Within PBEsol on HSE06 geometries, F replacing C in 3C-carborundum (3C polytype, charge +2, spin 1/2, about C3v symmetry, nucleus: C with 4 Si at 1.88 to 1.89 Å, 6.56 Å from the atom with the most spin, mean of 3 alike) (remark: probably depends on the cell's size) is found to have a carbon-13 contact hyperfine coupling of 11.6 MHz, an axial component b of the carbon-13 hyperfine tensor (A∥ = a + 2b) of 0.04 MHz and an atomic spin population (Voronoi partitioning) of 0.002 electrons.